DFT results

We ran r²SCAN on yttrium replacing zirconium (Y(Zr)) in zirconium(IV) oxide (ZrO2) (#137) and found that its Q_Bader(Y), q = -1 is 2.25 e.